crystal	space group	case	theory	ΔE_sub [eV]
CLiNaO₃	No. 189	point defect Cl_O (5-fold site), substitution level 1/18	r2SCAN meta-GGA	3.67